{"formula": "amorphous In-Ga-Zn oxide (In:Ga:Zn = 3:1:1)", "case": "O atom (bonded to 2 In and 1 Ga; 3.60 Å from the defect) at interstitial H (charge -1; as H on metal; nearest metals In at 1.8 Å, In at 1.9 Å, In at 3.1 Å, In at 3.3 Å and Ga at 3.4 Å)", "xc": "LAK on r2SCAN geometries", "remark": "such values missed their lab check; a learned potential made the glass; usually not the lowest form at this charge", "C_Q(¹⁷O) [MHz]": 3.74}
{"formula": "Rh", "sg": "Fm-3m", "case": "randomly distributed Ti_Rh substitutional defects, defect-to-lattice-site ratio 2.9:100", "xc": "GGA-PBEsol", "RMS atomic displacement from lattice sites [Å]": 0.02, "largest eigenvalue of the strain tensor relative to the volume-matched perfect crystal, in any cell, accurate to within 2 points [%]": 0.1}
{"formula": "zinc-blende CdTe", "sg": "F-43m", "case": "(P_Te + Cl_Te) complex, charge 0, Cs symmetry, local vibrational mode: the highest of 4, mainly a stretch of Cd-P", "xc": "RPBE at r2SCAN's lattice", "harmonic vibrational frequency (64-site supercell, single k-point) [1/cm]": 323}
{"formula": "interstitial Cl in a stack with an a-Al2O3 dielectric and Ru(0001) top and bottom electrodes", "case": "2.0 Å from the terminating plane of the electrode at interface 1, density per area 10.5×10¹³ cm⁻²", "xc": "HSE06 hybrid DFT", "remark": "one site in one model; run without spin; only its sign was checked against measurements", "change in the barrier to electrons at the gate electrode (positive when the effective work function goes up) [eV]": 0.00}
{"formula": "the aqueous cleavage of the Ti-O bond of Ti(OH)F2-OTi(OH)3 (a cluster model of TiO2) by acid hydrolysis with H3O⁺", "case": "3 further explicit waters, etchant at 1 mol/L, hydrolysis", "xc": "ωB97M-V/SMD//B3LYP-D4", "remark": "this method missed its lab check; includes the metal's uptake of water; the metal may hold too few waters; forms with a further bridge, which can be much lower, were left out", "ΔE_elec of the reactant complex vs. separated reactants [kJ mol⁻¹]": -122.1, "electronic barrier to Ti–O bond scission measured from the separated reactants [kJ mol⁻¹]": -60.9, "product complex (PC) electronic energy relative to infinitely separated reactants [kJ mol⁻¹]": -77.9}
{"formula": "monoclinic HfO2", "sg": "P21/c", "case": "(N_i + Ti_Hf) complex, μ_tot(q = 0) = 1 μB, μ_tot(q = -1) = 0 μB", "xc": "DD-r2SCAN", "remark": "one charge is never the lowest (negative U)", "generalised configuration coordinate offset ΔQ between the 0 and -1 charge states [amu^½ Å]": 3.32, "peak atomic displacement for the 0/-1 charge-state pair [Å]": 0.28}
{"formula": "substitutional platinum on an tantalum site in a-Ni50Ta50", "case": "site-averaged", "xc": "RPBE on r2SCAN geometries", "remark": "not checked against measurements; a learned potential made the glass; only 2 sites gave a value; sites were chosen for an easy hop of the host's atom", "E_bind to an adjacent Ta vacancy (> 0 for attraction) [eV]": -0.20, "vacancy exchange barrier with a neighboring Ta vacancy [eV]": 0.61}
{"formula": "AlH(CH3) adsorbed on Al-terminated RuAl(100) precovered with 2.5 acac per nm²", "case": "1.61 nm² cell, acac: acetylacetonate", "xc": "RPBE//rev-vdW-DF2", "remark": "the same calculation in rev-vdW-DF2 missed its lab check on clean surfaces; the clean surface's cell may differ in width", "ΔE_ads relative to the clean surface (positive = weaker adsorption) [eV]": -0.39}
{"formula": "F⁻ attack on a Si(OH)2F-OSiH3 cluster representing SiO2 with Si–O bond rupture in aqueous medium", "case": "4 added explicit waters, c(etchant) = 1 mol/L, along the associative path", "xc": "LC-ωPBE-D3(BJ)/SMD//B3LYP-D4", "remark": "this method missed its lab check; the change with temperature is unreliable", "log10 of the Eyring rate constant per bond (s⁻¹) at 80 °C and 1 M etchant": 0.9}
{"formula": "the reaction CH2CH(CH)O* → CH2CHO* + CH* on Pt(111)", "xc": "r2SCAN+rVV10//rev-vdW-DF2", "remark": "not checked against measurements", "reaction energy for separately adsorbed reactants and products [eV]": -1.31}
{"formula": "gas-phase dissociative ionization e⁻ + BMe2(NiPr2) → BMe(NiPr2)⁺ + CH3 + 2 e⁻", "xc": "ωB97M-V//ωB97X-D3(BJ)", "remark": "not checked against measurements", "thermodynamic threshold energy at 0 K [eV]": 9.37}
{"formula": "hydroxylated hexagonal La2O3(0001) surface at a coverage of 10.0 OH nm⁻²", "case": "C atom (in C2H6AlO; bonded to 3 H and C) of the adsorbed product of the step O-AlEt2* + H2O → O-AlEt(OH)* + C2H6 (earlier: AlEt3 monomer binds at O-H and loses Et as C2H6), at a coverage of 0.83/nm²", "xc": "PBEsol ΔSCF on r2SCAN+rVV10 geometries", "remark": "not checked against measurements; one of several forms of this termination; the surface is metastable, as it has a lower form; the product may have lower forms; a little less sure, as it converged slowly", "C 1s XPS chemical shift vs. C bonded to 3 H and one C in gaseous triethylaluminium [eV]": -1.35}
{"formula": "intermediate 2 of the aqueous WO2(OH)-OWO2OH + HF reaction (W-O bond breaking, cluster model of WO3)", "case": "2 further explicit waters, etchant at 1 mol/L, a path on which the metal first binds the new group; at this point: with the bond whole and a new group other than water on the metal", "xc": "ωB97M-V/SMD//B3LYP-D4", "bond order (Wiberg) of the W–O linkage to the departing fragment": 0.66, "IAO partial charge of the central W [e]": 2.12, "leaving O atom charge (IAO) [e]": -0.81, "bond order (Wiberg) of the new W–F linkage": 0.62}
{"formula": "reaction Co(acac)3* → Co(acac)2* + acac* on Si-terminated CoSi2(111) precovered with 4.0 Si per nm²", "case": "1.49 nm² cell, acac: acetylacetonate", "xc": "r2SCAN+rVV10//rev-vdW-DF2", "remark": "the same calculation in rev-vdW-DF2 missed its lab check on clean surfaces' barriers; DFT didn't follow the whole path", "ETS − EIS, with the adsorbed reactant as initial state [eV]": 0.33, "ETS relative to the gas-phase reactant [eV]": -1.20}
{"formula": "monoclinic ZrO2", "case": "Se_O, charge +1, spin 1/2, on the O site with 3 Zr at a mean 2.09 Å, about C1 symmetry, nucleus: O with 3 Zr at 2.09 to 2.20 Å, 2.58 Å from the atom with the most spin", "xc": "HSE06 hybrid DFT", "remark": "this charge is never the stable one", "smallest-magnitude principal value of the ¹⁷O hyperfine tensor [MHz]": -4.80, "¹⁷O A-tensor eigenvalue of intermediate magnitude [MHz]": -5.02, "largest-magnitude principal value of the ¹⁷O hyperfine tensor [MHz]": -26.5, "core contribution to the ¹⁷O Fermi contact term [MHz]": 5.86}
{"formula": "unsupported (011) nanosheet comprising 8 cationic layers of antipolar Pbca-Hf0.5Zr0.5O2", "case": "Miller indices referred to a 10.0 × 5.2 × 5.1 Å cell, alternating Hf and Zr planes, 6 H2O adsorbed per 73 Å² cell on each surface", "xc": "one-shot HSE06 on r2SCAN+rVV10 orbitals and geometries", "remark": "not checked against measurements; some molecules are loosely bound and turn easily; sensitive to the arrangement of H; the k-mesh can miss a band edge", "depth of the bulk conduction band minimum below the higher of the two surface vacuum levels [eV]": 1.20, "depth of the bulk conduction band minimum below vacuum on the lower-vacuum-level side [eV]": 1.08}